formula & system & method & result \\
\hline
association complex formed by HfH$_{2}$F$_{2}$ and BH$_{3}$ in the gas phase before they exchange ligands to yield HfH$_{3}$F and BH$_{2}$F & spin-zero state & ωB97X-D3(BJ) & Hf-F bond length (bond that breaks during the reaction) 1.90 Å; Hf–F Mayer BO (bond cleaved in the reaction) 1.03; B-H bond length (bond that breaks during the reaction) 1.26 Å; B–H Mayer BO (bond cleaved in the reaction) 0.68; Hf-H bond distance (bond that forms during the reaction) 2.12 Å; Mayer bond order of the new Hf–H bond made by the reaction 0.29 \\
association complex formed by HfF$_{4}$ and In(CH$_{3}$)$_{3}$ in the gas phase before they exchange ligands to yield Hf(CH$_{3}$)F$_{3}$ and In(CH$_{3}$)$_{2}$F & spin-zero state & ωB97X-D3(BJ) & Hf-F bond length (bond that breaks during the reaction) 2.04 Å; Hf–F Mayer BO (bond cleaved in the reaction) 0.67; In-C bond length (bond that breaks during the reaction) 2.21 Å; In–C Mayer BO (bond cleaved in the reaction) 0.82; Hf-C bond distance (bond that forms during the reaction) 2.73 Å; Mayer bond order of the new Hf–C bond made by the reaction 0.26 \\
product adduct in the gas-phase ligand-exchange reaction of HfF$_{4}$ with SiCl(CH$_{3}$)$_{3}$ to give HfClF$_{3}$ and SiF(CH$_{3}$)$_{3}$ & spin-zero state & ωB97X-D3(BJ) & Hf-F bond length (bond that breaks during the reaction) 2.29 Å; Hf–F Mayer BO (bond cleaved in the reaction) 0.24; Si-Cl bond length (bond that breaks during the reaction) 3.79 Å; Si–Cl Mayer BO (bond cleaved in the reaction) 0.00; Hf-Cl bond distance (bond that forms during the reaction) 2.38 Å; Mayer bond order of the new Hf–Cl bond made by the reaction 0.98 \\